First-principles data

At the r²SCAN+rVV10 level, the (110) surface plane of TaNiAl2 in P4/mmm, No. 123 (d_slab = 10.0 Å) shows a surface energy per unit area of 2.3 J m⁻².

According to GGA-PBEsol, the (0001) surface plane of Eu (europium) in P63/mmc, No. 194 (d_slab = 12.2 Å) has a surface energy per unit area of 0.6 J m⁻².

At the HISS level, the (100) surface plane of Zr5TiC6 in C2/m, No. 12 (d_slab = 6.9 Å) (remark: doubtful: it includes the strain energy of another functional's geometry) shows a surface energy per unit area of 1.7 J m⁻².

According to GGA-PBEsol, the (010) surface plane of In2AlSb3 in Imm2, No. 44 (d_slab = 6.8 Å) has a surface energy per unit area of 0.5 J m⁻².